Calculated properties

According to r2SCAN ΔSCF, an O atom (neighbours Zn at 1.90 Å (which has 5 O), Zn at 2.00 Å (4 O), In at 2.13 Å (5 O); 2.42 Å from the defect) at an O vacancy with one H 2.4 Å away (charge -1; as H on metal; the missing O was bonded to 2 Ga and 1 Zn; the metals nearest to the vacant site are Zn at 1.4 Å, Ga at 1.4 Å, Ga at 2.0 Å, Zn at 3.4 Å and Zn at 3.7 Å) in a-InGaZnO4 cooled at a rate of 3 × 10¹² K/s (remark: not checked against measurements; a learned potential made the glass; it may ionize in a larger cell; metals trap two of the electrons, and in HSE06 such forms are almost never as stable as charge +1; without the cell's charged background, about 0.2 eV higher per unit of positive charge) has a XPS chemical shift ΔEb of the O 1s level relative to its mean in the defect-free film of -1.16 eV. According to LAK ΔSCF on r2SCAN geometries, the O atom (of those within 4 Å) whose 1s level changes most at an O vacancy holding one H (charge +1) in amorphous 3:1:1 indium-gallium-zinc oxide (remark: not checked against measurements; a learned potential made the glass; without the cell's charged background, about 0.2 eV higher per unit of positive charge; some sites include a lasting rearrangement of the glass) has an O 1s core-level shift (CLS) averaged over 24 sites and referenced to the mean O binding energy in the defect-free film of 0.12 eV, an O 1s binding energy minus its mean over O atoms in the defect-free film, lowest of 24 sites of -0.71 eV, an O 1s core-level binding energy shift relative to the O average in the defect-free film (maximum over 24 sites) of 1.08 eV, a mean core-level binding-energy shift ΔEB of O 1s (5 sites bonded to 2 In and 2 Zn, zero at the O average of the defect-free film) of 0.00 eV, a mean shift in O 1s core-electron binding energy (ΔCEBE) across the 3 sites whose first coordination shell is 3 In, measured from the O average in the defect-free film of -0.39 eV and a mean core-level binding-energy shift ΔEB of O 1s (4 sites bonded to 3 In and 1 Ga, zero at the O average of the defect-free film) of 0.59 eV. At the PBEsol ΔSCF on r2SCAN+rVV10 geometries level, an O atom (in C3H8AlO2; bonded to H and Al) of the adsorbed product of the step O-AlMe(OiPr)* + H2O → O-Al(OH)(OiPr)* + CH4 (earlier: AlMe2(OiPr) monomer binds at O-H and loses Me as CH4) on a-Ta2O5 with OH coverage of 4.7 nm⁻² (coverage 0.79 per nm²) (remark: not checked against measurements; one small patch, and a learned potential made the glass; the surface is metastable, as it has a lower form; the product may have lower forms) shows an O 1s binding energy shift relative to O bonded to 2 H in gas-phase H2O of -4.05 eV. At the HSE06 ΔSCF on r2SCAN geometries level, an O atom (neighbours Ga at 1.94 Å (which has 4 O), Ga at 1.97 Å (4 O), Zn at 2.05 Å (4 O), In at 2.28 Å (6 O); 3.81 Å from the defect) at an O vacancy with one H 3.6 Å away (charge -1; as H on metal; the missing O was bonded to 2 In and 2 Zn; the metals nearest to the vacant site are In at 1.8 Å, In at 2.1 Å, Zn at 2.3 Å, Zn at 2.4 Å and In at 3.5 Å) in amorphous In-Ga-Zn oxide (In:Ga:Zn = 1:1:4) (remark: not checked against measurements; a learned potential made the glass; it may ionize in a larger cell; metals trap two of the electrons, and in HSE06 such forms are almost never as stable as charge +1; without the cell's charged background, about 0.2 eV higher per unit of positive charge) shows a XPS chemical shift ΔEb of the O 1s level relative to its mean in the defect-free film of 0.41 eV.